Within PET-OMat-S (machine-learned potential), Al2CTe (space group R3m, no. 160) is found to have a formation energy of 0.0 eV per atom.